Calculated properties

## a-SiO2 with a surface OH coverage of 4.1 per nm², HfCl4 adsorbed, 1.45 nm² cell, gas at 10 Pa
transition-state theory on r²SCAN+rVV10 results
remark: not checked against measurements; one patch of a glass that a learned potential made; the slab has a lower form
log10 of the equilibrium fractional coverage by the intact molecule, ignoring reactions (250 °C): -1.6